Within r2SCAN+U, Mn5O2(BO3)2 (space group C2) is found to have a mass density of 4.02 g/cm3 and a decomposition energy (negative if stable) of 104 meV atom⁻¹.
Within DFT (r2SCAN), Li2Cu3Al (space group P4/mmm) is found to have a mass density of 5.12 g/cm3, a decomposition energy (negative if stable) of 90 meV atom⁻¹, an E_coh of 3.13 eV per atom and a DOS(E_F) of 0.27 per eV per atom.